IrSc3O (R-3c, #167) was studied in SevenNet-0 (machine-learned potential) (remark: without LO-TO splitting), where its top optical phonon equals 367 cm-1.
NbMo6 (R-3m) was studied in MACE-MPA-0 (machine-learned potential) (remark: without LO-TO splitting), where its top optical phonon equals 245 cm-1.
Ag5Zr (C2/m, #12) was studied in EAM (force field) (remark: without LO-TO splitting), where its top optical phonon equals 197 cm-1.
Ni2Ti3 (P4/mmm, #123) was studied in PBEsol (remark: without LO-TO splitting), where its top optical phonon equals 292 cm-1.